Task: estimate the PBEsol result for TiW3Al2C2 (P3m1, no. 156).
Answer: formation energy -0.28 eV per atom

Q: What does LDA give for Zr2SSe3 (Cm, no. 8)?
A: The computed smallest direct gap is 0.373 eV.